First-principles data

According to OFR2, Al2 C2 N1 Ti5 (R-3m) (remark: doubtful: it includes the strain energy of another functional's geometry) has an enthalpy of formation of -1.06 eV/atom.
At the HSE06 hybrid DFT level, S1 Sc6 Sn2 (P-3m1) (remark: doubtful: it includes the strain energy of another functional's geometry) shows an enthalpy of formation of -0.80 eV/atom.
According to rVV10, Au2ClF3 (C2) (C2 order with 38% unlike pairs) has an enthalpy of formation of -0.79 eV/atom.
At the MS2 level, Ga1 La1 O6 Pt1 (P312) (remark: doubtful: it includes the strain energy of another functional's geometry) shows an enthalpy of formation of -1.72 eV/atom.
At the DFT-LDA level, Fe1 Mn1 (P6mm) (remark: doubtful: it includes the strain energy of another functional's geometry) shows an enthalpy of formation of 0.58 eV/atom.
According to DFT-LDA, Ru1 S2 (P-3m1) (remark: doubtful: it includes the strain energy of another functional's geometry) has an enthalpy of formation of -0.38 eV/atom. Measurements on Ru1 S2 (Pa-3) find a formation enthalpy of -47 kcal/mol, or -0.679 eV/atom (298 K).
According to RPA@PBEsol, Co1 Mn2 Sn3 (Cmmm) (remark: doubtful: it includes the strain energy of another functional's geometry) has an enthalpy of formation of -0.09 eV/atom.
According to r2SCAN meta-GGA, TiSe (P-6m2) has an enthalpy of formation of -1.29 eV/atom. In the lab, TiSe (phase not stated) shows a formation enthalpy of -222 kJ/mol (298.15 K, provisional value, uncertainty 42 kJ/mol, phase homogeneity range uncertain, calorimetry).
At the r2SCAN meta-GGA level, Co1 Mn1 Sb2 Ti2 (R3m) (remark: doubtful) shows an enthalpy of formation of -0.44 eV/atom.
According to MS2, Ge1 Mn7 (Fm-3m) (remark: doubtful: it includes the strain energy of another functional's geometry) has an enthalpy of formation of 0.30 eV/atom.
According to mBEEF, S3 Se1 W6 (Amm2) (remark: doubtful: it includes the strain energy of another functional's geometry) has an enthalpy of formation of 0.12 eV/atom.
At the optPBE-vdW level, BeMgGe2As4 (I-42m) shows an enthalpy of formation of -0.20 eV/atom.
According to HSE06 hybrid DFT, La6In3PSe2 (C2/m) has an enthalpy of formation of -1.29 eV/atom.
According to DFT-LDA, Ta4GaB (P4/mcc) has an enthalpy of formation of -0.45 eV/atom.
According to RPA@r2SCAN, Ba1 S3 Ti1 (Pm-3m) has an enthalpy of formation of -1.91 eV/atom.
According to LAK, BiSbSTe2 (Cm) (remark: doubtful: it includes the strain energy of another functional's geometry) has an enthalpy of formation of 0.16 eV/atom.
According to HSE06 hybrid DFT, Fe1 Mn2 Nb1 (P4/mmm) (remark: doubtful: it includes the strain energy of another functional's geometry) has an enthalpy of formation of 0.59 eV/atom.
At the r2SCAN meta-GGA level, C8 Si5 Ta3 (P3m1) shows an enthalpy of formation of -0.07 eV/atom.
According to DFT-LDA, C6H7NSe3 (P21/m) (remark: doubtful: it includes the strain energy of another functional's geometry) has an enthalpy of formation of 0.10 eV/atom.
At the GGA-PBEsol level, Co5 Ru1 W2 (Amm2) shows an enthalpy of formation of -0.10 eV/atom.
According to SevenNet-l3i5 (machine-learned potential), BaAl2ZrO6 (R32) has an enthalpy of formation of -2.83 eV/atom.
According to MACE-MPA-0 (machine-learned potential), Al1 Ga1 Pt2 Sr1 (I-4m2) has an enthalpy of formation of -0.92 eV/atom.
At the SevenNet-l3i5 (machine-learned potential) level, F1 Hg1 (P63mc) (remark: doubtful: it includes the strain energy of another functional's geometry) shows an enthalpy of formation of -0.93 eV/atom. Experiment gives Hg2F2 (I4/mmm) a formation enthalpy of -485 kJ/mol (298 K).
At the GGA-PBEsol level, Ga3AlSbAs3 (P3m1) shows an enthalpy of formation of -0.26 eV/atom.
At the r2SCAN meta-GGA level, Au2 Mo1 Nb2 (I4/mmm) shows an enthalpy of formation of -0.19 eV/atom.
According to PET-OMat-S (machine-learned potential), DyAuPd4 (F-43m) has an enthalpy of formation of -0.60 eV/atom.
At the BLYP level, La9 Ni2 Sn3 (P-3m1) (remark: doubtful: it includes the strain energy of another functional's geometry) shows an enthalpy of formation of -0.36 eV/atom.
According to HSE06 hybrid DFT, Bi1 In2 P1 (P-4m2) has an enthalpy of formation of -0.11 eV/atom.
According to PBEsol+D3(BJ), Au2 Na1 P2 Rb3 (Pm) (remark: doubtful: it includes the strain energy of another functional's geometry) has an enthalpy of formation of -0.42 eV/atom.
At the GGA-PBE level, Lu2FeAs2 (Cmc21) shows an enthalpy of formation of -0.95 eV/atom.
According to HSE06 hybrid DFT, C1 V1 (Cmcm) (remark: doubtful: it includes the strain energy of another functional's geometry) has an enthalpy of formation of -0.07 eV/atom. When C1 V1 (NaCl type, Fm-3m) is measured, the formation enthalpy is -102.6 kJ/mol.
According to HSE06 hybrid DFT, Cu1 Mo1 Rh4 (I422) (remark: doubtful: it includes the strain energy of another functional's geometry) has an enthalpy of formation of 0.16 eV/atom.